## La3MgN (P4/mmm, #123)
PBEsol results
remark: without LO-TO splitting
maximum zone-center phonon frequency (no LO-TO splitting): 391 cm^-1

## KLi2F3 (Immm, #71), biaxial ε∥ = +1.6%, (010) plane
HSE06 results
d_max from K to its first coordination shell: 3.529 Å
lattice strain Δd/d0 of the (010) planes: -1.480 %

## Mo3Ru (Pm-3n, #223)
OFR2 results
V/N: 15 Å³ per atom

## Rb2LuScS4 (P-3m1, #164)
HSE06 results
calculated minimum direct energy gap: 3.767 eV

## Mg2SiSe4 (Fd-3m), at 1.5 GPa
PET-OMAD-S (machine-learned potential) results
V/N: 21 Å³ per atom

## Ga2Al5Sb7 (R3m, #160)
r2SCAN results
remark: without LO-TO splitting
maximum zone-center phonon frequency (no LO-TO splitting): 332 cm^-1

## LuC3O6H3 (R3m, #160)
vdW-DF-C09 results
ΔHf: -1.5 eV atom⁻¹

## Be4Se3O (P-43m, #215), in the Be4S3O lattice
r2SCAN results
lowest optical phonon frequency at Γ (imaginary shown as negative): 153.2 cm^-1
direction-averaged optical dielectric constant: 5.814
directionally averaged long-wavelength refractive index: 2.411
signed birefringence (nε − nω): 0.000